First-principles data

formula	system	functional	remark	result
the gas-phase ligand exchange SiH2I2 + AlCl3 → SiHClI2 + AlHCl2	-	transition-state theory with Eckart tunneling on PW6B95-D3(BJ)//ωB97X-D3(BJ)	not checked against measurements	log10 k at 100 °C (high-pressure limit, k in cm³ molecule⁻¹ s⁻¹) -23.0; log10 k at 200 °C (high-pressure limit, k in cm³ molecule⁻¹ s⁻¹) -21.4; log10 k at 300 °C (high-pressure limit, k in cm³ molecule⁻¹ s⁻¹) -20.4; log10 k at 400 °C (high-pressure limit, k in cm³ molecule⁻¹ s⁻¹) -19.7
gas-phase reaction Al(CH3CH(CH3)O)(CH3)2 + Si(OH)(OSiH3)3 → Al(CH3CH(CH3)O)(CH3)(OH) + Si(CH3)(OSiH3)3	second reactant: a molecular model of a lone silanol; surface modeled: silica	transition-state theory with Eckart tunneling on PW6B95-D3(BJ)//ωB97X-D3(BJ)	not checked against measurements	log10 k at 100 °C (high-pressure limit, k in cm³ molecule⁻¹ s⁻¹) -22.0; log10 k at 200 °C (high-pressure limit, k in cm³ molecule⁻¹ s⁻¹) -21.3; log10 k at 300 °C (high-pressure limit, k in cm³ molecule⁻¹ s⁻¹) -20.9; log10 k at 400 °C (high-pressure limit, k in cm³ molecule⁻¹ s⁻¹) -20.5
the gas-phase oxidative addition RhH(CO)3 + HI → RhH2I(CO)3	-	transition-state theory with Eckart tunneling on PW6B95-D3(BJ)//ωB97X-D3(BJ)	the same calculation in ωB97M-V missed its lab check on rates; part of the path wasn't followed, so the barrier may be higher; overstated, as the saddle lies below the reactants; may be far slower at low pressure	log10 k at 100 °C (high-pressure limit, k in cm³ molecule⁻¹ s⁻¹) -11.9; log10 k at 200 °C (high-pressure limit, k in cm³ molecule⁻¹ s⁻¹) -12.2; log10 k at 300 °C (high-pressure limit, k in cm³ molecule⁻¹ s⁻¹) -12.3; log10 k at 400 °C (high-pressure limit, k in cm³ molecule⁻¹ s⁻¹) -12.4
addition VOCl3(g) + BH3(g) → VH(BH2O)Cl3(g)	-	transition-state theory with Eckart tunneling on PW6B95-D3(BJ)//ωB97X-D3(BJ)	not checked against measurements; one step's saddle wasn't found in DFT; overstated, as the saddle lies below the reactants; may be far slower at low pressure	log10 k at 100 °C (high-pressure limit, k in cm³ molecule⁻¹ s⁻¹) -12.2; log10 k at 200 °C (high-pressure limit, k in cm³ molecule⁻¹ s⁻¹) -12.4; log10 k at 300 °C (high-pressure limit, k in cm³ molecule⁻¹ s⁻¹) -12.5; log10 k at 400 °C (high-pressure limit, k in cm³ molecule⁻¹ s⁻¹) -12.6
vapor-phase conversion of MoF6 and AlCl3 into MoClF5 and AlCl2F by exchange of ligands	-	transition-state theory with Eckart tunneling on PW6B95-D3(BJ)//ωB97X-D3(BJ) (ωB97X-V for some structures)	not checked against measurements; overstated, as the saddle lies below the reactants	log10 k at 100 °C (high-pressure limit, k in cm³ molecule⁻¹ s⁻¹) -13.5; log10 k at 200 °C (high-pressure limit, k in cm³ molecule⁻¹ s⁻¹) -13.6; log10 k at 300 °C (high-pressure limit, k in cm³ molecule⁻¹ s⁻¹) -13.7; log10 k at 400 °C (high-pressure limit, k in cm³ molecule⁻¹ s⁻¹) -13.8
gas-phase conversion of SiH2Cl2 to SiH2ClI via protonolysis by HI with release of HCl	-	transition-state theory with Eckart tunneling on CCSD(T)//ωB97X-D3(BJ)	the same calculation in ωB97M-V missed its lab check on rates; its basis overbinds saddles with such heavy atoms, so the barrier is probably too low	log10 k at 100 °C (high-pressure limit, k in cm³ molecule⁻¹ s⁻¹) -35.5; log10 k at 200 °C (high-pressure limit, k in cm³ molecule⁻¹ s⁻¹) -30.7; log10 k at 300 °C (high-pressure limit, k in cm³ molecule⁻¹ s⁻¹) -27.6; log10 k at 400 °C (high-pressure limit, k in cm³ molecule⁻¹ s⁻¹) -25.3
oxidative addition reaction Pt(CH3)2 + H2O → PtH(CH3)2(OH) in the gas phase	-	transition-state theory with Eckart tunneling on ωB97M-V//ωB97X-D3(BJ)	this method missed its lab check on rates; may be far slower at low pressure	log10 k at 100 °C (high-pressure limit, k in cm³ molecule⁻¹ s⁻¹) -23.9; log10 k at 200 °C (high-pressure limit, k in cm³ molecule⁻¹ s⁻¹) -21.6; log10 k at 300 °C (high-pressure limit, k in cm³ molecule⁻¹ s⁻¹) -20.1; log10 k at 400 °C (high-pressure limit, k in cm³ molecule⁻¹ s⁻¹) -18.9
gas-phase conversion of NbCl5 to Nb(CH3O)Cl4 via protonolysis by CH3OH with release of HCl	-	transition-state theory with Eckart tunneling on CCSD(T)//ωB97X-D3(BJ)	the same calculation in ωB97M-V missed its lab check on rates; its basis overbinds saddles with such heavy atoms, so the barrier is probably too low	log10 k at 100 °C (high-pressure limit, k in cm³ molecule⁻¹ s⁻¹) -13.6; log10 k at 200 °C (high-pressure limit, k in cm³ molecule⁻¹ s⁻¹) -13.6; log10 k at 300 °C (high-pressure limit, k in cm³ molecule⁻¹ s⁻¹) -13.6; log10 k at 400 °C (high-pressure limit, k in cm³ molecule⁻¹ s⁻¹) -13.6
oxidative addition reaction Ru(CH2CHCHCH2)(CO)2 + SiH2Cl2 → Ru(CH2CHCHCH2)(SiH2Cl)Cl(CO)2 in the gas phase	-	transition-state theory with Eckart tunneling on PBE0-D3(BJ)//ωB97X-D3(BJ)	the same calculation in ωB97M-V missed its lab check on rates; overstated, as the saddle lies below the reactants; may be far slower at low pressure	log10 k at 100 °C (high-pressure limit, k in cm³ molecule⁻¹ s⁻¹) -14.4; log10 k at 200 °C (high-pressure limit, k in cm³ molecule⁻¹ s⁻¹) -14.8; log10 k at 300 °C (high-pressure limit, k in cm³ molecule⁻¹ s⁻¹) -15.0; log10 k at 400 °C (high-pressure limit, k in cm³ molecule⁻¹ s⁻¹) -15.1
vapor-phase conversion of SiCl4 and AlI3 into SiCl3I and AlClI2 by exchange of ligands	-	transition-state theory with Eckart tunneling on PW6B95-D3(BJ)//ωB97X-D3(BJ)	not checked against measurements	log10 k at 100 °C (high-pressure limit, k in cm³ molecule⁻¹ s⁻¹) -24.1; log10 k at 200 °C (high-pressure limit, k in cm³ molecule⁻¹ s⁻¹) -22.2; log10 k at 300 °C (high-pressure limit, k in cm³ molecule⁻¹ s⁻¹) -20.9; log10 k at 400 °C (high-pressure limit, k in cm³ molecule⁻¹ s⁻¹) -20.0
the gas-phase abstraction AlF3 + SiCl3 → AlF2 + SiCl3F	-	transition-state theory with Eckart tunneling on r²SCAN-D4//ωB97X-D3(BJ)	a lower saddle may exist	log10 k at 100 °C (high-pressure limit, k in cm³ molecule⁻¹ s⁻¹) -15.9; log10 k at 200 °C (high-pressure limit, k in cm³ molecule⁻¹ s⁻¹) -15.6; log10 k at 300 °C (high-pressure limit, k in cm³ molecule⁻¹ s⁻¹) -15.4; log10 k at 400 °C (high-pressure limit, k in cm³ molecule⁻¹ s⁻¹) -15.3
the gas-phase protolysis HfCl4 + CH3OH → Hf(CH3O)Cl3 + HCl	-	transition-state theory with Eckart tunneling on PBE0-D3(BJ)//ωB97X-D3(BJ)	the same calculation in ωB97M-V missed its lab check on rates	log10 k at 100 °C (high-pressure limit, k in cm³ molecule⁻¹ s⁻¹) -13.7; log10 k at 200 °C (high-pressure limit, k in cm³ molecule⁻¹ s⁻¹) -13.7; log10 k at 300 °C (high-pressure limit, k in cm³ molecule⁻¹ s⁻¹) -13.7; log10 k at 400 °C (high-pressure limit, k in cm³ molecule⁻¹ s⁻¹) -13.6
gas-phase ligand exchange Pt(acac)2 + BH3 → PtH(acac) + BH2OC(CH3)(CHC(CH3)(O))	acac: acetylacetonate	transition-state theory with Eckart tunneling on PW6B95-D3(BJ)//ωB97X-D3(BJ)	not checked against measurements; the pair may be trapped as a complex	log10 k at 100 °C (high-pressure limit, k in cm³ molecule⁻¹ s⁻¹) -17.0; log10 k at 200 °C (high-pressure limit, k in cm³ molecule⁻¹ s⁻¹) -16.2; log10 k at 300 °C (high-pressure limit, k in cm³ molecule⁻¹ s⁻¹) -15.7; log10 k at 400 °C (high-pressure limit, k in cm³ molecule⁻¹ s⁻¹) -15.3
gas-phase abstraction reaction of H atoms with Ti(CH3)Cl3 to give Ti(CH3)Cl2 and HCl	-	transition-state theory with Eckart tunneling on PBE0-D3(BJ)//ωB97X-D3(BJ)	not checked against measurements; a far lower saddle may exist	log10 k at 100 °C (high-pressure limit, k in cm³ molecule⁻¹ s⁻¹) -11.2; log10 k at 200 °C (high-pressure limit, k in cm³ molecule⁻¹ s⁻¹) -10.9; log10 k at 300 °C (high-pressure limit, k in cm³ molecule⁻¹ s⁻¹) -10.8; log10 k at 400 °C (high-pressure limit, k in cm³ molecule⁻¹ s⁻¹) -10.7
gas-phase reaction MoCl5 + Si(OOH)(OSiH3)3 → Mo(OOSi(OSiH3)3)Cl4 + HCl	second reactant: a molecular model of a hydroperoxide; surface modeled: silica	transition-state theory with Eckart tunneling on ωB97M-V//ωB97X-D3(BJ)	not checked against measurements; another of the model's groups binds in the highest saddle, which may lie too low	log10 k at 100 °C (high-pressure limit, k in cm³ molecule⁻¹ s⁻¹) -18.3; log10 k at 200 °C (high-pressure limit, k in cm³ molecule⁻¹ s⁻¹) -18.1; log10 k at 300 °C (high-pressure limit, k in cm³ molecule⁻¹ s⁻¹) -18.0; log10 k at 400 °C (high-pressure limit, k in cm³ molecule⁻¹ s⁻¹) -17.8
addition MoOCl4(g) + NH3(g) → Mo(NH2)(OH)Cl4(g)	-	transition-state theory with Eckart tunneling on r²SCAN-D4//ωB97X-D3(BJ)	not checked against measurements; may be far slower at low pressure	log10 k at 100 °C (high-pressure limit, k in cm³ molecule⁻¹ s⁻¹) -32.1; log10 k at 200 °C (high-pressure limit, k in cm³ molecule⁻¹ s⁻¹) -28.2; log10 k at 300 °C (high-pressure limit, k in cm³ molecule⁻¹ s⁻¹) -25.5; log10 k at 400 °C (high-pressure limit, k in cm³ molecule⁻¹ s⁻¹) -23.7
gas-phase reaction MoO2Cl2 + C6H5OH → MoO2(OC6H5)Cl + HCl	second reactant: a molecular model of a phenolic hydroxyl; surface modeled: an oxidised carbon mask, or a resist	transition-state theory with Eckart tunneling on PW6B95-D3(BJ)//ωB97X-D3(BJ)	not checked against measurements	log10 k at 100 °C (high-pressure limit, k in cm³ molecule⁻¹ s⁻¹) -21.6; log10 k at 200 °C (high-pressure limit, k in cm³ molecule⁻¹ s⁻¹) -20.3; log10 k at 300 °C (high-pressure limit, k in cm³ molecule⁻¹ s⁻¹) -19.5; log10 k at 400 °C (high-pressure limit, k in cm³ molecule⁻¹ s⁻¹) -18.8
gas-phase reaction HfCp2Cl2 + SiH3NHSiH3 → Hf(N(SiH3)2)Cp2Cl + HCl	second reactant: a molecular model of an imide bridge; surface modeled: silicon nitride	transition-state theory with Eckart tunneling on PBE0-D3(BJ)//ωB97X-D3(BJ)	not checked against measurements	log10 k at 100 °C (high-pressure limit, k in cm³ molecule⁻¹ s⁻¹) -25.1; log10 k at 200 °C (high-pressure limit, k in cm³ molecule⁻¹ s⁻¹) -23.3; log10 k at 300 °C (high-pressure limit, k in cm³ molecule⁻¹ s⁻¹) -22.1; log10 k at 400 °C (high-pressure limit, k in cm³ molecule⁻¹ s⁻¹) -21.2
the gas-phase reaction CH3C(O)OH + cyclo[OSiH2OSiH2] → CH3C(O)OSiH2OSiH2OH	second reactant: a molecular model of a siloxane ring of two Si; surface modeled: silica	transition-state theory with Eckart tunneling on PW6B95-D3(BJ)//ωB97X-D3(BJ)	not checked against measurements; overstated, as the saddle lies below the reactants	log10 k at 100 °C (high-pressure limit, k in cm³ molecule⁻¹ s⁻¹) -11.1; log10 k at 200 °C (high-pressure limit, k in cm³ molecule⁻¹ s⁻¹) -11.8; log10 k at 300 °C (high-pressure limit, k in cm³ molecule⁻¹ s⁻¹) -12.3; log10 k at 400 °C (high-pressure limit, k in cm³ molecule⁻¹ s⁻¹) -12.6
vapor-phase conversion of SiBr4 and Si2H6 into SiHBr3 and SiH3SiH2Br by exchange of ligands	-	transition-state theory with Eckart tunneling on CCSD(T)//ωB97X-D3(BJ)	not checked against measurements; its basis overbinds saddles with such heavy atoms, so the barrier is probably too low	log10 k at 100 °C (high-pressure limit, k in cm³ molecule⁻¹ s⁻¹) -39.3; log10 k at 200 °C (high-pressure limit, k in cm³ molecule⁻¹ s⁻¹) -34.0; log10 k at 300 °C (high-pressure limit, k in cm³ molecule⁻¹ s⁻¹) -30.5; log10 k at 400 °C (high-pressure limit, k in cm³ molecule⁻¹ s⁻¹) -28.1
the gas-phase reaction MoCl5 + SiH(OSiH3)3 → MoHCl4 + SiCl(OSiH3)3	second reactant: a molecular model of a hydride; surface modeled: silica	transition-state theory with Eckart tunneling on PW6B95-D3(BJ)//ωB97X-D3(BJ)	not checked against measurements	log10 k at 100 °C (high-pressure limit, k in cm³ molecule⁻¹ s⁻¹) -19.8; log10 k at 200 °C (high-pressure limit, k in cm³ molecule⁻¹ s⁻¹) -19.0; log10 k at 300 °C (high-pressure limit, k in cm³ molecule⁻¹ s⁻¹) -18.5; log10 k at 400 °C (high-pressure limit, k in cm³ molecule⁻¹ s⁻¹) -18.1
the gas-phase insertion GeCl4 + SiCl2 → GeCl3SiCl3	-	transition-state theory with Eckart tunneling on CCSD(T)//ωB97X-D3(BJ)	the same calculation in ωB97M-V missed its lab check on rates; may be far slower at low pressure; its basis overbinds saddles with such heavy atoms, so the barrier is probably too low	log10 k at 100 °C (high-pressure limit, k in cm³ molecule⁻¹ s⁻¹) -20.7; log10 k at 200 °C (high-pressure limit, k in cm³ molecule⁻¹ s⁻¹) -19.5; log10 k at 300 °C (high-pressure limit, k in cm³ molecule⁻¹ s⁻¹) -18.6; log10 k at 400 °C (high-pressure limit, k in cm³ molecule⁻¹ s⁻¹) -18.0
the gas-phase reaction Ru(C2H5)Cp(CO)2 + cyclo[NHSiH2NHSiH2] → Ru(cyclo[NSiH2NHSiH2])Cp(CO)2 + C2H6	second reactant: a molecular model of a silazane ring of two Si; surface modeled: silicon nitride	transition-state theory with Eckart tunneling on r²SCAN-D4//ωB97X-D3(BJ)	not checked against measurements; a structure keeps a stray imaginary mode	log10 k at 100 °C (high-pressure limit, k in cm³ molecule⁻¹ s⁻¹) -41.6; log10 k at 200 °C (high-pressure limit, k in cm³ molecule⁻¹ s⁻¹) -36.1; log10 k at 300 °C (high-pressure limit, k in cm³ molecule⁻¹ s⁻¹) -32.5; log10 k at 400 °C (high-pressure limit, k in cm³ molecule⁻¹ s⁻¹) -29.9
vapor-phase conversion of SiHCl3 and BH3 into SiH2Cl2 and BH2Cl by exchange of ligands	-	transition-state theory with Eckart tunneling on PW6B95-D3(BJ)//ωB97X-D3(BJ)	not checked against measurements	log10 k at 100 °C (high-pressure limit, k in cm³ molecule⁻¹ s⁻¹) -18.9; log10 k at 200 °C (high-pressure limit, k in cm³ molecule⁻¹ s⁻¹) -17.7; log10 k at 300 °C (high-pressure limit, k in cm³ molecule⁻¹ s⁻¹) -16.9; log10 k at 400 °C (high-pressure limit, k in cm³ molecule⁻¹ s⁻¹) -16.3
the gas-phase addition MoOF4 + HI → Mo(OH)F4I	-	transition-state theory with Eckart tunneling on r²SCAN-D4//ωB97X-D3(BJ)	not checked against measurements; may be far slower at low pressure	log10 k at 100 °C (high-pressure limit, k in cm³ molecule⁻¹ s⁻¹) -25.4; log10 k at 200 °C (high-pressure limit, k in cm³ molecule⁻¹ s⁻¹) -22.9; log10 k at 300 °C (high-pressure limit, k in cm³ molecule⁻¹ s⁻¹) -21.2; log10 k at 400 °C (high-pressure limit, k in cm³ molecule⁻¹ s⁻¹) -19.9
oxidative addition reaction MoCl4 + CH3OH → MoH(CH3O)Cl4 in the gas phase	-	transition-state theory with Eckart tunneling on PBE0-D3(BJ)//ωB97X-D3(BJ)	the same calculation in ωB97M-V missed its lab check on rates; needs a change of spin, so may be far slower; may be far slower at low pressure; a path in another spin may be far faster	log10 of the high-pressure-limit rate constant (cm³ molecule⁻¹ s⁻¹) for the singlet pathway at 100 °C -41.7; log10 of the high-pressure-limit rate constant (cm³ molecule⁻¹ s⁻¹) for the singlet pathway at 200 °C -36.0; log10 of the high-pressure-limit rate constant (cm³ molecule⁻¹ s⁻¹) for the singlet pathway at 300 °C -32.2; log10 of the high-pressure-limit rate constant (cm³ molecule⁻¹ s⁻¹) for the singlet pathway at 400 °C -29.4
the gas-phase reaction HfCl4 + Si(OH)2(OSiH3)2 → Hf(OSi(OH)(OSiH3)2)Cl3 + HCl	second reactant: a molecular model of a geminal silanol; surface modeled: silica	transition-state theory with Eckart tunneling on PW6B95-D3(BJ)//ωB97X-D3(BJ)	not checked against measurements; another of the model's groups binds in the highest saddle, which may lie too low; overstated, as the saddle lies below the reactants	log10 k at 100 °C (high-pressure limit, k in cm³ molecule⁻¹ s⁻¹) -13.3; log10 k at 200 °C (high-pressure limit, k in cm³ molecule⁻¹ s⁻¹) -14.0; log10 k at 300 °C (high-pressure limit, k in cm³ molecule⁻¹ s⁻¹) -14.4; log10 k at 400 °C (high-pressure limit, k in cm³ molecule⁻¹ s⁻¹) -14.6
gas-phase protolysis Ru(EtCp)2 + HCl → Ru(EtCp)Cl + EtCpH	EtCpH: 1-ethylcyclopentadiene	transition-state theory with Eckart tunneling on ωB97M-V//ωB97X-D3(BJ)	this method missed its lab check on rates	log10 k at 100 °C (high-pressure limit, k in cm³ molecule⁻¹ s⁻¹) -33.0; log10 k at 200 °C (high-pressure limit, k in cm³ molecule⁻¹ s⁻¹) -28.6; log10 k at 300 °C (high-pressure limit, k in cm³ molecule⁻¹ s⁻¹) -25.9; log10 k at 400 °C (high-pressure limit, k in cm³ molecule⁻¹ s⁻¹) -24.0
gas-phase reaction SiCl(CH3)3 + Si(OH)(OSiH3)3 → Si(CH3)3(OSi(OSiH3)3) + HCl	second reactant: a molecular model of a lone silanol; surface modeled: silica	transition-state theory with Eckart tunneling on PW6B95-D3(BJ)//ωB97X-D3(BJ)	not checked against measurements	log10 k at 100 °C (high-pressure limit, k in cm³ molecule⁻¹ s⁻¹) -30.3; log10 k at 200 °C (high-pressure limit, k in cm³ molecule⁻¹ s⁻¹) -27.4; log10 k at 300 °C (high-pressure limit, k in cm³ molecule⁻¹ s⁻¹) -25.5; log10 k at 400 °C (high-pressure limit, k in cm³ molecule⁻¹ s⁻¹) -24.2
homogeneous gas-phase reaction of MoO2Cl2 with SiH3N(CH3)2 producing MoO2(N(CH3)2)Cl with release of SiH3Cl	-	transition-state theory with Eckart tunneling on CCSD(T)//ωB97X-D3(BJ)	not checked against measurements; its basis overbinds saddles with such heavy atoms, so the barrier is probably too low	log10 k at 100 °C (high-pressure limit, k in cm³ molecule⁻¹ s⁻¹) -18.5; log10 k at 200 °C (high-pressure limit, k in cm³ molecule⁻¹ s⁻¹) -18.0; log10 k at 300 °C (high-pressure limit, k in cm³ molecule⁻¹ s⁻¹) -17.6; log10 k at 400 °C (high-pressure limit, k in cm³ molecule⁻¹ s⁻¹) -17.4
addition WO2Cl2(g) + NH3(g) → WO(NH2)(OH)Cl2(g)	-	transition-state theory with Eckart tunneling on r²SCAN-D4//ωB97X-D3(BJ)	not checked against measurements; may be far slower at low pressure	log10 k at 100 °C (high-pressure limit, k in cm³ molecule⁻¹ s⁻¹) -21.7; log10 k at 200 °C (high-pressure limit, k in cm³ molecule⁻¹ s⁻¹) -20.1; log10 k at 300 °C (high-pressure limit, k in cm³ molecule⁻¹ s⁻¹) -18.9; log10 k at 400 °C (high-pressure limit, k in cm³ molecule⁻¹ s⁻¹) -18.1
the gas-phase reaction Al(CH3CH(CH3)O)(CH3)2 + SiH(NH2)3 → AlH(CH3CH(CH3)O)(CH3) + Si(CH3)(NH2)3	second reactant: a molecular model of a hydride on nitride; surface modeled: silicon nitride	transition-state theory with Eckart tunneling on PW6B95-D3(BJ)//ωB97X-D3(BJ)	not checked against measurements; the pair has a much lower bound form, so the molecule may stay on the site instead; another of the model's groups binds in the highest saddle, which may lie too low	log10 k at 100 °C (high-pressure limit, k in cm³ molecule⁻¹ s⁻¹) -22.5; log10 k at 200 °C (high-pressure limit, k in cm³ molecule⁻¹ s⁻¹) -21.5; log10 k at 300 °C (high-pressure limit, k in cm³ molecule⁻¹ s⁻¹) -20.9; log10 k at 400 °C (high-pressure limit, k in cm³ molecule⁻¹ s⁻¹) -20.4